First-principles data

r2SCAN run on BeCdSn2P4 (space group I-4) finished: direction-averaged hole mass m_h (harmonic mean) = 0.212 m₀
PBEsol run on HfZrSi (space group P4/nmm) finished: wavenumber of the lowest-lying optical phonon at the Brillouin zone centre (negative if imaginary) = 96.01 cm^-1
PBEsol run on LiLa2AuO2Se2 (space group P-4m2), biaxially strained by +1.6% in the (001) plane (remark: without LO-TO splitting) finished: maximum zone-center phonon frequency (no LO-TO splitting) = 421 cm^-1
PBEsol run on Y3LiCu2 (space group P4/mmm) finished: bulk elastic modulus = 51 GPa
optB88-vdW run on KLiSnS2 (space group C2/m) finished: electron effective mass m* = 0.31 m₀
optB88-vdW run on WMn2Pt (space group P4/mmm) finished: volume per atom = 13 Å^3/atom
r2SCAN run on Re2Al (space group I4/mmm) (remark: without LO-TO splitting) finished: maximum zone-center phonon frequency (no LO-TO splitting) = 351 cm^-1
rev-vdW-DF2 run on WMoS3Se (space group P3m1), +1.2% [0001] uniaxial strain finished: volume per atom = 19 Å^3/atom
PBEsol run on TaAl4 (space group I4/m) finished: mean density of states in a window of roughly ±0.2 eV centred on E_F = 0.562 states/eV per atom, polarization-averaged intraband plasma energy = 4.116 eV, basal-plane Drude plasma energy ħω_p = 4.444 eV, intraband plasma energy for polarisation parallel to the c axis = 3.367 eV, directionally averaged resistivity–mean free path product = 12.83 10⁻¹⁶ Ω m², ρ_0λ within the basal plane = 11.21 10⁻¹⁶ Ω m²
HSE06 run on Ca2MgN2 (space group C2/m), biaxially strained by -1% in the (001) plane (remark: without LO-TO splitting) finished: maximum zone-center phonon frequency (no LO-TO splitting) = 578 cm^-1
r2SCAN run on thallous hexafluorophosphate (space group R-3m) (remark: without LO-TO splitting) finished: maximum zone-center phonon frequency (no LO-TO splitting) = 797 cm^-1
CAM-B3LYP run on K2AuH5 (space group I4mm) finished: calculated band gap E_g = 5.3 eV
PET-OMAD-S+D3(BJ) (machine-learned potential) run on ZnInGaSeS2Te (space group P1) finished: isotropic shear modulus μ (Hill approximation) = 22.94 GPa, polycrystalline Young's modulus (Hill) = 58.39 GPa, largest normal-mode wavenumber at the simulation cell's Brillouin-zone center = 329.1 cm^-1, energy relative to the composition-weighted average of ZnInGaSe3Te and ZnInGaS3Te in their P1 forms = 0.897 meV/atom, Poisson's ratio from the Hill-averaged bulk and shear moduli = 0.273, longitudinal wave velocity of the polycrystalline aggregate = 3.785 km s⁻¹
PBEsol run on MgScRh (space group P-62m) finished: intrinsic resistivity at 300 K = 54 micro-ohm cm
LDA run on fluorite-type PtSn2 (space group Fm-3m) finished: bulk elastic modulus = 114 GPa
PBEsol run on Cs2BaCaZnSe4 (space group Cm), biaxially strained by +2% in the (010) plane finished: wavenumber of the lowest-lying optical phonon at the Brillouin zone centre (negative if imaginary) = 24.61 cm^-1, mean high-frequency relative permittivity = 4.572, directionally averaged long-wavelength refractive index = 2.138
PET-OMAD-S (machine-learned potential) run on TiIrCu (space group Cmcm) (remark: without LO-TO splitting) finished: maximum zone-center phonon frequency (no LO-TO splitting) = 276 cm^-1
MACE-MPA-0 (machine-learned potential) run on K2MgGeS4 (space group I-42m) finished: wavenumber of the lowest-lying optical phonon at the Brillouin zone centre (negative if imaginary) = 67.17 cm^-1
HSE06 run on LiAg2Ga3O6 (space group C2/m) finished: ΔH_f = -1.5 eV/atom
HISS run on Pt3Ni2Au (space group P4/mmm), under 10 GPa pressure (remark: doubtful) finished: volume per atom = 14 Å^3/atom
HSE06 run on HgSbO2I (space group P21/m) (remark: doubtful: it relaxed to a cell whose proportions differ from the given one's by over 8%) finished: wavenumber of the lowest-lying optical phonon at the Brillouin zone centre (negative if imaginary) = 20.68 cm^-1
PBEsol run on SnHfF6 (space group Fm-3m) finished: direction-averaged hole mass m_h (harmonic mean) = 0.681 m₀, isotropic shear modulus μ (Hill approximation) = 15.86 GPa, polycrystalline Young's modulus (Hill) = 43.49 GPa, elastic modulus C11 = 130.9 GPa, elastic modulus C12 = 19.19 GPa
PBEsol run on Ge5S4Se (space group C2/m) finished: mass density = 4.855 g/cm³, avg. NN distance r_NN = 2.664 Å, a-axis lattice constant = 12.62 Å, b-axis lattice constant = 3.808 Å, c = 9.327 Å, conventional unit-cell parameter β = 119.5 deg
PBEsol run on NaAgCl2 (space group P-4m2) finished: mass density = 3.092 g/cm³, avg. NN distance r_NN = 2.582 Å, average distance d_avg from Na to the 4 nearest atoms = 2.662 Å